DFT results

At the PBEsol ΔSCF on r2SCAN+rVV10 geometries level, a Si atom (bonded to 2 F, and to 3 Cu of the surface) of intact adsorbed SiF2 on clean Cu(111) surface (θ = 1.14 nm⁻²) (remark: not checked against measurements) shows a XPS chemical shift of Si 2p3/2 vs. Si bonded to 2 F in SiF$_{2}$(g) (adsorbate-free surface work function added) of -4.32 eV.